{"compound": "Zr10SiAsSb6", "space_group": "P-31m, #162", "method": "DFT-PBE", "remark": "doubtful: it includes the strain energy of another functional's geometry", "ΔH_mix relative to Zr5SiSb3 (P63/mcm) and Zr5AsSb3 (P63/mcm) [meV per atom]": 0.808}